{"formula": "aminated monoclinic HfO2(001), with 3.8 bridging NH2 and 3.8 bridging OH per nm²", "case": "reaction N-H* + Ru(EtCp)2 → N-Ru(EtCp)* + EtCpH (Ru(EtCp)2 = bis(ethylcyclopentadienyl)ruthenium), 1.06 nm² cell", "xc": "optB88-vdW//r2SCAN+rVV10", "remark": "r2SCAN+rVV10 missed its lab check on barriers; crowded by its periodic images; the slab has a lower form", "activation barrier from the adsorbed state [eV]": 2.49}
{"formula": "bare C54-TiSi2(001)", "case": "reaction C2H3O2* + H2O → AcOH + OH* at a full inhibitor layer of acetic acid (bound by AcOH → C2H3O2* + H*; 3.2 per nm²), 1.57 nm² cell", "xc": "r2SCAN+rVV10", "remark": "this method missed its lab check on layers' densities and losses; includes a rearrangement of the surface; the slab has a lower form", "activation barrier from the adsorbed state [eV]": 0.72}